DFT results

| Compound | Case | Theory | Remark | Result |
|---|---|---|---|---|
| amorphous 1:1:2 indium-gallium-zinc oxide | O atom (of those within 4 Å) whose 1s level changes most at an O vacancy (charge 0) | LAK on r²SCAN geometries | such values missed their lab check; a learned potential made the glass; some sites may ionize in a larger cell; some sites aren't minima in HSE06; some sites include a lasting rearrangement of the glass | average absolute ¹⁷O quadrupole coupling constant C_Q for 21 sites 2.69 MHz; 21-site minimum of the magnitude of C_Q = eQV_zz/h for O-17 0.88 MHz; largest absolute ¹⁷O NQCC (C_Q) of 21 oxygen sites 5.21 MHz; ¹⁷O NQCC (C_Q) magnitude scatter (1σ, N = 21 sites) 1.08 MHz; size of the quadrupole coupling C_Q of ¹⁷O (mean over the 4 sites where it's bonded to 1 In, 1 Ga and 2 Zn) 2.65 MHz; 3-site mean of the magnitude of C_Q = eQV_zz/h for O-17 bound to 1 In and 3 Zn 1.32 MHz |
| amorphous 4:2:3 indium-gallium-zinc oxide | O atom (of those within 4 Å) whose 1s level changes most at interstitial H (charge -1) | HSE06 on r²SCAN geometries | such values missed their lab check; a learned potential made the glass; some sites include a lasting rearrangement of the glass; most sites probably have a lower form | average absolute ¹⁷O quadrupole coupling constant C_Q for 23 sites 3.66 MHz; 23-site minimum of the magnitude of C_Q = eQV_zz/h for O-17 1.36 MHz; largest absolute ¹⁷O NQCC (C_Q) of 23 oxygen sites 5.91 MHz; ¹⁷O NQCC (C_Q) magnitude scatter (1σ, N = 23 sites) 1.37 MHz |
| InGaZnO4 with an amorphous structure | O atom (of those within 4 Å) whose 1s level changes most at an O vacancy (charge +2) | LAK on r²SCAN geometries | such values missed their lab check; a learned potential made the glass; some sites include a lasting rearrangement of the glass | average absolute ¹⁷O quadrupole coupling constant C_Q for 64 sites 3.48 MHz; 64-site minimum of the magnitude of C_Q = eQV_zz/h for O-17 0.96 MHz; largest absolute ¹⁷O NQCC (C_Q) of 64 oxygen sites 6.54 MHz; ¹⁷O NQCC (C_Q) magnitude scatter (1σ, N = 64 sites) 1.30 MHz; 3-site mean of the magnitude of C_Q = eQV_zz/h for O-17 bound to 2 Ga and 2 Zn 3.09 MHz; 4-site mean of the magnitude of C_Q = eQV_zz/h for O-17 bound to 2 In and 1 Ga 4.35 MHz |
| amorphous In-Ga oxide (In:Ga = 3:1) | hydroxyl's O at interstitial H (charge -1; with two electrons trapped on metals) | r²SCAN | such values missed their lab check; a learned potential made the glass; most sites may ionize in a larger cell; some sites aren't minima in HSE06; some sites include a lasting rearrangement of the glass; most sites are probably less stable than at charge +1 | average absolute ¹⁷O quadrupole coupling constant C_Q for 15 sites 5.52 MHz; 15-site minimum of the magnitude of C_Q = eQV_zz/h for O-17 1.35 MHz; largest absolute ¹⁷O NQCC (C_Q) of 15 oxygen sites 7.34 MHz; ¹⁷O NQCC (C_Q) magnitude scatter (1σ, N = 15 sites) 1.49 MHz; size of the quadrupole coupling C_Q of ¹⁷O (mean over the 6 sites where it's bonded to 2 In) 6.14 MHz; size of the quadrupole coupling C_Q of ¹⁷O (mean over the 5 sites where it's bonded to 3 In) 4.23 MHz |
| amorphous 1:3:2 indium-gallium-zinc oxide | hydroxyl's O at interstitial H (charge -1; with two electrons trapped on metals) | LAK on r²SCAN geometries | such values missed their lab check; a learned potential made the glass; some sites may ionize in a larger cell; some sites include a lasting rearrangement of the glass; most sites are probably less stable than at charge +1 | average absolute ¹⁷O quadrupole coupling constant C_Q for 21 sites 5.85 MHz; 21-site minimum of the magnitude of C_Q = eQV_zz/h for O-17 2.46 MHz; largest absolute ¹⁷O NQCC (C_Q) of 21 oxygen sites 7.42 MHz; ¹⁷O NQCC (C_Q) magnitude scatter (1σ, N = 21 sites) 1.18 MHz; 7-site mean of the magnitude of C_Q = eQV_zz/h for O-17 bound to 1 Ga and 1 Zn 6.48 MHz; size of the quadrupole coupling C_Q of ¹⁷O (mean over the 3 sites where it's bonded to 1 In, 1 Ga and 1 Zn) 4.61 MHz |
| amorphous 1:2:1 indium-gallium-zinc oxide | hydroxyl's O at interstitial H (charge -1; with two electrons trapped on metals) | LAK on r²SCAN geometries | such values missed their lab check; a learned potential made the glass; some sites may ionize in a larger cell; most sites include a lasting rearrangement of the glass; most sites are probably less stable than at charge +1 | average absolute ¹⁷O quadrupole coupling constant C_Q for 16 sites 5.86 MHz; 16-site minimum of the magnitude of C_Q = eQV_zz/h for O-17 3.64 MHz; largest absolute ¹⁷O NQCC (C_Q) of 16 oxygen sites 7.56 MHz; ¹⁷O NQCC (C_Q) magnitude scatter (1σ, N = 16 sites) 1.13 MHz; 3-site mean of the magnitude of C_Q = eQV_zz/h for O-17 bound to 1 Ga and 1 Zn 6.55 MHz; 5-site mean of the magnitude of C_Q = eQV_zz/h for O-17 bound to 1 In and 1 Ga 5.53 MHz |
| amorphous 10:1:1 indium-gallium-zinc oxide | O atom (of those within 4 Å) whose 1s level changes most at an O vacancy holding two H (charge 0) | LAK on r²SCAN geometries | such values missed their lab check; a learned potential made the glass | average absolute ¹⁷O quadrupole coupling constant C_Q for 4 sites 3.27 MHz; 4-site minimum of the magnitude of C_Q = eQV_zz/h for O-17 1.74 MHz; largest absolute ¹⁷O NQCC (C_Q) of 4 oxygen sites 5.78 MHz; ¹⁷O NQCC (C_Q) magnitude scatter (1σ, N = 4 sites) 1.89 MHz |
| amorphous 3:1:1 indium-gallium-zinc oxide | O atom (of those within 4 Å) whose 1s level changes most at interstitial H (charge -1) | r²SCAN | such values missed their lab check; a learned potential made the glass; most sites include a lasting rearrangement of the glass; most sites probably have a lower form | average absolute ¹⁷O quadrupole coupling constant C_Q for 16 sites 3.78 MHz; 16-site minimum of the magnitude of C_Q = eQV_zz/h for O-17 1.99 MHz; largest absolute ¹⁷O NQCC (C_Q) of 16 oxygen sites 5.06 MHz; ¹⁷O NQCC (C_Q) magnitude scatter (1σ, N = 16 sites) 1.06 MHz |
| Ga2O3 with an amorphous structure | hydroxyl's O at interstitial H (charge +1) | r²SCAN | such values missed their lab check; a learned potential made the glass; some sites include a lasting rearrangement of the glass | average absolute ¹⁷O quadrupole coupling constant C_Q for 16 sites 6.08 MHz; 16-site minimum of the magnitude of C_Q = eQV_zz/h for O-17 3.11 MHz; largest absolute ¹⁷O NQCC (C_Q) of 16 oxygen sites 7.76 MHz; ¹⁷O NQCC (C_Q) magnitude scatter (1σ, N = 16 sites) 1.10 MHz |
| amorphous oxide of In and Zn in the atomic ratio 1:1 | O atom (of those within 4 Å) whose 1s level changes most at an O vacancy holding one H (charge +1) | r²SCAN | such values missed their lab check; a learned potential made the glass; some sites include a lasting rearrangement of the glass | average absolute ¹⁷O quadrupole coupling constant C_Q for 12 sites 3.25 MHz; 12-site minimum of the magnitude of C_Q = eQV_zz/h for O-17 1.75 MHz; largest absolute ¹⁷O NQCC (C_Q) of 12 oxygen sites 5.33 MHz; ¹⁷O NQCC (C_Q) magnitude scatter (1σ, N = 12 sites) 1.07 MHz; 4-site mean of the magnitude of C_Q = eQV_zz/h for O-17 bound to 2 In and 2 Zn 3.03 MHz; 4-site mean of the magnitude of C_Q = eQV_zz/h for O-17 bound to 3 In and 1 Zn 2.86 MHz |
| amorphous 1:1:4 indium-gallium-zinc oxide | hydroxyl's O at an O vacancy holding two H (charge +2) | r²SCAN | such values missed their lab check; a learned potential made the glass | average absolute ¹⁷O quadrupole coupling constant C_Q for 4 sites 5.62 MHz; 4-site minimum of the magnitude of C_Q = eQV_zz/h for O-17 5.43 MHz; largest absolute ¹⁷O NQCC (C_Q) of 4 oxygen sites 5.85 MHz; ¹⁷O NQCC (C_Q) magnitude scatter (1σ, N = 4 sites) 0.19 MHz |
| In2O3 with an amorphous structure | O atom (of those within 4 Å) whose 1s level changes most at an O vacancy holding one H (charge +1) | HSE06 on r²SCAN geometries | such values missed their lab check; a learned potential made the glass; some sites include a lasting rearrangement of the glass | average absolute ¹⁷O quadrupole coupling constant C_Q for 12 sites 4.20 MHz; 12-site minimum of the magnitude of C_Q = eQV_zz/h for O-17 1.68 MHz; largest absolute ¹⁷O NQCC (C_Q) of 12 oxygen sites 6.27 MHz; ¹⁷O NQCC (C_Q) magnitude scatter (1σ, N = 12 sites) 1.57 MHz; size of the quadrupole coupling C_Q of ¹⁷O (mean over the 7 sites where it's bonded to 3 In) 5.38 MHz; size of the quadrupole coupling C_Q of ¹⁷O (mean over the 5 sites where it's bonded to 4 In) 2.56 MHz |
| amorphous 2:1:2 indium-gallium-zinc oxide | O atom (of those within 4 Å) whose 1s level changes most at interstitial H (charge -1) | r²SCAN | such values missed their lab check; a learned potential made the glass; some sites aren't minima in HSE06; some sites include a lasting rearrangement of the glass; most sites probably have a lower form | 3-site mean of the magnitude of C_Q = eQV_zz/h for O-17 bound to 1 In and 3 Zn 2.96 MHz |
| amorphous In-Ga oxide (In:Ga = 1:1) | hydroxyl's O at interstitial H (charge -1; with two electrons trapped on metals) | r²SCAN | such values missed their lab check; a learned potential made the glass; some sites may ionize in a larger cell; some sites aren't minima in HSE06; most sites include a lasting rearrangement of the glass; most sites are probably less stable than at charge +1 | average absolute ¹⁷O quadrupole coupling constant C_Q for 16 sites 5.09 MHz; 16-site minimum of the magnitude of C_Q = eQV_zz/h for O-17 3.44 MHz; largest absolute ¹⁷O NQCC (C_Q) of 16 oxygen sites 6.90 MHz; ¹⁷O NQCC (C_Q) magnitude scatter (1σ, N = 16 sites) 0.91 MHz; 3-site mean of the magnitude of C_Q = eQV_zz/h for O-17 bound to 2 In and 1 Ga 4.47 MHz; size of the quadrupole coupling C_Q of ¹⁷O (mean over the 4 sites where it's bonded to 3 In) 5.45 MHz |
| amorphous 3:2:1 indium-gallium-zinc oxide | O atom (of those within 4 Å) whose 1s level changes most at an O vacancy (charge 0) | r²SCAN | such values missed their lab check; a learned potential made the glass; some sites may ionize in a larger cell; some sites aren't minima in HSE06 | average absolute ¹⁷O quadrupole coupling constant C_Q for 8 sites 4.11 MHz; 8-site minimum of the magnitude of C_Q = eQV_zz/h for O-17 2.19 MHz; largest absolute ¹⁷O NQCC (C_Q) of 8 oxygen sites 5.84 MHz; ¹⁷O NQCC (C_Q) magnitude scatter (1σ, N = 8 sites) 1.54 MHz |
| amorphous 2:1:3 indium-gallium-zinc oxide | O atom (of those within 4 Å) whose 1s level changes most at an O vacancy holding one H (charge +1) | r²SCAN | such values missed their lab check; a learned potential made the glass | average absolute ¹⁷O quadrupole coupling constant C_Q for 6 sites 3.62 MHz; 6-site minimum of the magnitude of C_Q = eQV_zz/h for O-17 0.88 MHz; largest absolute ¹⁷O NQCC (C_Q) of 6 oxygen sites 5.61 MHz; ¹⁷O NQCC (C_Q) magnitude scatter (1σ, N = 6 sites) 1.84 MHz |